First-principles data

We ran r2SCAN meta-GGA on Cu3Ga3SiTe8 [P-4, tetragonal] and found that its r2SCAN phonon thermal conductivity in the a direction at 300 K from Boltzmann transport theory is 6.61 W/m-K, its κph(300 K) parallel to b from the Peierls–Boltzmann equation at the r²SCAN level is 6.61 W/m-K, its r2SCAN BTE lattice thermal conductivity along c at 300 K is 7.06 W/m-K, its mean free path above which phonons carry half of the heat at 300 K (Boltzmann transport, r²SCAN) is 150.1 nm, its directionally averaged lattice thermal conductivity κl at 300 K for a monoisotopic composition (Peierls–Boltzmann equation, r2SCAN) is 6.89 W/m-K and its four-phonon (4ph) share of scattering among the phonons responsible for heat transport at 300 K from the Peierls–Boltzmann equation in r2SCAN is 10.2 %. When ScNbNi2Sn2 [R3m] is calculated with r2SCAN+rVV10, the r2SCAN phonon thermal conductivity in the a direction at 300 K from Boltzmann transport theory is 13.11 W/m-K, the κph(300 K) parallel to b from the Peierls–Boltzmann equation at the r²SCAN level is 13.11 W/m-K, the r2SCAN BTE lattice thermal conductivity along c at 300 K is 11.18 W/m-K, the mean free path above which phonons carry half of the heat at 300 K (Boltzmann transport, r²SCAN) is 62.6 nm, the directionally averaged lattice thermal conductivity κl at 300 K for a monoisotopic composition (Peierls–Boltzmann equation, r2SCAN) is 12.89 W/m-K and the four-phonon (4ph) share of scattering among the phonons responsible for heat transport at 300 K from the Peierls–Boltzmann equation in r2SCAN is 3.0 %. We ran r2SCAN meta-GGA on SrGa2Te4 [Cccm, orthorhombic] and found that its r2SCAN phonon thermal conductivity in the a direction at 300 K from Boltzmann transport theory is 2.34 W/m-K, its κph(300 K) parallel to b from the Peierls–Boltzmann equation at the r²SCAN level is 1.13 W/m-K, its r2SCAN BTE lattice thermal conductivity along c at 300 K is 1.16 W/m-K, its mean free path above which phonons carry half of the heat at 300 K (Boltzmann transport, r²SCAN) is 21.0 nm, its directionally averaged lattice thermal conductivity κl at 300 K for a monoisotopic composition (Peierls–Boltzmann equation, r2SCAN) is 1.57 W/m-K and its four-phonon (4ph) share of scattering among the phonons responsible for heat transport at 300 K from the Peierls–Boltzmann equation in r2SCAN is 9.1 %. When MgCd2Se3 [Imm2, orthorhombic] is calculated with r2SCAN+rVV10, the r2SCAN phonon thermal conductivity in the a direction at 300 K from Boltzmann transport theory is 5.64 W/m-K, the κph(300 K) parallel to b from the Peierls–Boltzmann equation at the r²SCAN level is 4.18 W/m-K, the r2SCAN BTE lattice thermal conductivity along c at 300 K is 4.99 W/m-K, the mean free path above which phonons carry half of the heat at 300 K (Boltzmann transport, r²SCAN) is 120.2 nm, the directionally averaged lattice thermal conductivity κl at 300 K for a monoisotopic composition (Peierls–Boltzmann equation, r2SCAN) is 5.03 W/m-K and the relative weight of four-phonon processes in the scattering of heat-conducting phonons at 300 K from r2SCAN with van der Waals interactions is 21.2 %.